optB88-vdW//rev-vdW-DF2 gives an adlayer of atomic C on Si/Ti-terminated Ti5Si3(0001) (1.44 nm² cell) (remark: not checked against measurements; the surface itself rearranges; a forced packing, past saturation; its magnetic state may differ from rev-vdW-DF2's) an adsorbate formation energy averaged over the layer, 16.0 nm⁻², with chemical potentials set by CH4(g) and H2(g) of 1.40 eV.
LAK with a full core hole on r2SCAN geometries predicts that an O atom (neighbours Zn at 1.94 Å (which has 3 O), Zn at 2.03 Å (4 O), Zn at 2.04 Å (4 O), In at 2.10 Å (5 O); 1.7 Å from the defect) at an O vacancy (charge +2; the missing O was bonded to 1 In and 3 Zn; nearest metals Zn at 2.0 Å, Zn at 2.2 Å, Zn at 2.5 Å, In at 2.6 Å and Zn at 3.4 Å) in amorphous In-Zn oxide (In:Zn = 1:1) (1 eV broadening, energy scale calibrated to ZnO's measured peak) (remark: such values missed their lab check; a learned potential made the glass) has a photon energy at which the O K-edge absorption cross section first reaches 0.25 Mb of 531.91 eV, an O K-edge XAS centroid (528–548 eV) of 538.47 eV, a 1st peak energy in O K-XANES (of 3 peaks) of 533.6 eV, an O K-edge absorption peak energy (2nd of 3 peaks) of 536.2 eV and an O K-edge absorption peak energy (3rd of 3 peaks) of 539.0 eV.